First-principles data

At the r2SCAN+rVV10//rev-vdW-DF2 level, θ-CuAl₂(001) slab with Al termination and a CH₃ adsorbate layer (1.46 nm² surface supercell) (remark: not checked against measurements; at best metastable in rev-vdW-DF2; may be far too high, as forms that rebuild the surface were set aside) shows a mean adsorption energy per adsorbate at 10.9 per nm² (negative values mean binding) of -1.70 eV. According to scalar-relativistic LDA, an isolated neutral B–Rb atom pair (spin treatment: unrestricted, state: lowest found) (remark: unlike r2SCAN's) has a number of excess majority-spin electrons at a distance of 0.125 Å of 2, a number of excess majority-spin electrons at a distance of 0.15 Å of 2, a number of excess majority-spin electrons at a distance of 0.2 Å of 0.00, a number of excess majority-spin electrons at a distance of 0.25 Å of 0.00 and a number of excess majority-spin electrons at a distance of 0.3 Å of 0.00. According to transition-state theory on r2SCAN+rVV10, the reaction Si-O + H2O → Si-OH + H-O of one molecule with one Si-O bond in amorphous Si-O-C network in which 9% of the atoms are C and none are H (model stoichiometry Si₄₂C₁₀O₆₄) (one site chosen for a low-lying TS, d(Si–O) = 1.67 Å, ∠Si–O–Si = 133°, 4 O on the attacked Si, 2 Si on the leaving O) (remark: not checked against measurements; the glass is a bond-switching model; other bonds change too; no tunnelling or back reaction) has a log10 per-bond rate (s⁻¹, equilibrated with 1 bar of gas, 400 °C) of 6.1 and a log10 per-bond rate (s⁻¹, equilibrated with 1 bar of gas, 900 °C) of 5.7. At the ωB97M-V with measured sublimation enthalpies and rev-vdW-DF2's formation energy of the solid level, the reaction 3 Mo(C6H6)2(g) + 6 SiH2Cl2(g) → Mo3Si(s) + 6 C6H6(g) + SiCl4(g) + 4 SiCl2(g) + 6 H2(g) (remark: this method missed its lab check) shows a ΔH_rxn(298 K) of -2.07 eV. According to PBE0-D3(BJ)/SMD//B3LYP-D4, the ethylenediamine-assisted reaction Si(OSiH₃)₂(OH)-OSiH₃ + H2O (aq, Si-O cleavage, SiO₂ cluster model) (extra explicit waters: 3, etchant: 1 M, mechanism: associative) (remark: this method missed its lab check; in ωB97M-V/SMD it lies below a neighboring minimum, so is no barrier from that side) has a ΔG‡(TS2, H transfer) measured from the separated reactants at 25 °C of 34.7 kJ mol⁻¹. At the RPBE//r2SCAN+rVV10 level, the etch step *RhCl2 + *Cl → RhCl3(g) (the Rh is an adatom, and takes Cl from the terrace) on Rh(111) at a terrace loading of 6.0 Cl/nm² (surface unit cell of 0.99 nm²) (remark: not checked against measurements; another form of the site takes a further ligand with no barrier; its electronic state is in doubt; r2SCAN+rVV10's magnetism here may be an artefact; the open-shell product is less sure) shows an E_rxn to the isolated products of 1.33 eV. According to r²SCAN, a Zn atom (bonded to 3 O and 2 H; to 4 O without the defect; 1.70 Å from the defect) at an O vacancy holding two H (charge 0; as two H on metals; the missing O was bonded to 1 In and 3 Zn; nearest metals Zn at 1.9 Å, Zn at 2.1 Å, Zn at 2.2 Å, In at 2.3 Å and Zn at 3.0 Å) in amorphous In-Zn oxide (In:Zn = 1:3) (remark: such values missed their lab check; a learned potential made the glass) has a ⁶⁷Zn quadrupolar coupling constant C_Q of -18.1 MHz and an asymmetry parameter of the nuclear quadrupole interaction of 0.87. According to HSE, V_O–N complex near the a-Al₂O₃/a-InGaZnO₄ interface (depth in a-InGaZnO₄ = 2.5 Å, relative to interface 2) (remark: one site in one model; includes a wider rearrangement of the stack; not checked against measurements) has a binding energy of N relative to a free N atom (positive if bound), Fermi level at the CBM of amorphous InGaZnO₄ of 5.07 eV. According to r2SCAN+rVV10//rev-vdW-DF2, the reaction Ir(C2H4)(acac)* → Ir(acac)* + C2H4* on Ir(111) (acac: acetylacetonate) (remark: the same calculation in rev-vdW-DF2 missed its lab check; the barrier may be too low, as DFT didn't follow the whole path) has an activation energy from the adsorbed reactant of 0.90 eV. At the scalar-relativistic Hartree-Fock level, an isolated neutral Tc–Sb atom pair (lowest-lying state found, measured from the free-atom dissociation limit) (remark: not checked against measurements) shows an E_int at R = 0.8 Å of 621.9 eV, an E_int at R = 0.9 Å of 391.8 eV, an E_int at R = 1 Å of 257.1 eV, an E_int at R = 1.1 Å of 172.0 eV, an E_int at R = 1.2 Å of 116.2 eV and an E_int at R = 1.3 Å of 79.24 eV. At the ωB97M-V//ωB97X-D3(BJ) level, the dissociation of an isolated WSF molecule into WS and F⁻ upon capture of a free electron (remark: not checked against measurements; a ground state's spin is unsure) shows a thermochemical threshold at 0 K of 2.61 eV. At the optB88-vdW//r2SCAN+rVV10 level, the reaction O-H* + AsH3 → O-AsH2* + H2 on amorphous Si2N2O with 1.7 NH2, 3.4 OH and 3.4 NH per nm² (1.18 nm² cell) (remark: not checked against measurements; its edge-sharing tetrahedra may be unusually reactive; one patch of a glass that a learned potential made; the slab has a lower form) shows a ΔEr for forming the adsorbed products from the non-interacting reactants of 0.18 eV, a ΔEr for non-interacting reactants going to non-interacting products of 0.21 eV, a reaction energy between isolated reactants and isolated products, surface annealed of 0.13 eV and a desorption energy E_des of the gas-phase product of 0.03 eV.